Within hybrid DFT (HSE06), Cl on C's site next to P on Si's site in 4H-SiC (P63mc) (4H polytype, charge +1, spin 1/2, on the hexagonal site of C and the hexagonal site of Si, about Cs symmetry, nucleus: Si with 4 C at 1.89 to 1.90 Å, 2.65 Å from the atom with the most spin) (remark: the isotropic part lacks core polarization) is found to have a principal ²⁹Si hyperfine value (smallest in size) of 0.99 MHz, a principal ²⁹Si hyperfine value (middle in size) of 1.02 MHz and a principal ²⁹Si hyperfine value (largest in size) of -3.28 MHz.
Au<sub>Si</sub>–Sn<sub>Si</sub> in diamond cubic silicon (Fd-3m) (charge +1, spin 1, about C3v symmetry, nucleus: Si with 4 Si at 2.35 to 2.36 Å, 7.72 Å from the atom with the most spin, mean of 6 alike) was studied in hybrid DFT (HSE06) (remark: the ground state is unsure; the isotropic part lacks core polarization), where its principal ²⁹Si hyperfine value (smallest in size) equals -1.51 MHz, its principal ²⁹Si hyperfine value (middle in size) equals -1.64 MHz and its principal ²⁹Si hyperfine value (largest in size) equals -4.60 MHz.